* Ru2Cr (C2/m, No. 12): r2SCAN meta-GGA DOS(EF) 0.76 per eV per atom
* C10H8N14Zn (P-1, No. 2): r2SCAN+rVV10 calculated minimum direct band gap 2.77 eV
* Ni2MgNd2 (P4/mbm, No. 127): r2SCAN meta-GGA interband ε2 at 3 eV 11, interband ε2 at 5 eV 4.6
* Bi2CsCl7 (Cmmm, No. 65): r2SCAN+rVV10 shifted to the HSE06 gap threshold energy for direct absorption of 1 per micrometer 2.90 eV, calculated energy difference ΔE (absorption onset minus band gap) 0.30 eV, threshold energy for direct absorption of 10 per micrometer 3.00 eV, absorption coefficient at 589 nm from direct transitions 0.00 per μm, ideal solar conversion efficiency of a 0.5 micron thick PV cell without phonon-assisted absorption 5.1 %
* Al5InY6 (Immm, No. 71): r2SCAN meta-GGA bare Drude plasma energy 3.68 eV, smallest eigenvalue of the unscreened plasma frequency tensor 3.58 eV, first (lowest) plasmon energy 13.42 eV, Q_LSP (−ε′/ε″) at 633 nm 0.09, solar-weighted absorptance of an optically thick sample 41 %, luminous transmittance T_lum for a 10 nm thin film 16 %
* C4H18B12 (C2/c): r2SCAN+rVV10 C 2p orbital occupancy per atom 3.2, carbon 2p band centre (filled states only, valence band top at zero) -4.40 eV, H 1s orbital occupancy per atom 0.9, hydrogen 1s band centre (filled states only, valence band top at zero) -3.07 eV, B 2p orbital occupancy per atom 2.3, boron 2p band centre (filled states only, valence band top at zero) -3.38 eV
* Ni3Fe13 (Amm2, No. 38): r2SCAN meta-GGA net magnetization 2.40 μB/atom
* Y2Ir2Al (C2/c): r2SCAN meta-GGA electronic density of states N(EF) with SO coupling 0.56 per eV per atom, cohesion energy calculated with SO coupling 5.89 eV per atom
* Tl4KF5 (I4/m, No. 87): r2SCAN meta-GGA me* 0.61 mₑ
* HfCu2Te2Se (C2/m, No. 12): r2SCAN meta-GGA Vzz(Hf) 9.07 ×10²¹ V/m², EFG asymmetry (Hf) 0.98, absolute value of the nuclear quadrupole coupling constant of hafnium 739 MHz, highest NQR transition frequency for Hf 142 MHz, Vzz(Se) 10.3 ×10²¹ V/m², EFG asymmetry (Se) 0.43
* Mg4CsSb2As (P4/mmm, No. 123): r2SCAN+rVV10 average volume per atom 29.7 Å3/atom
* WTiP2 (Imm2, No. 44): r2SCAN meta-GGA mean imaginary part of the interband dielectric function from 800 to 2500 nm 27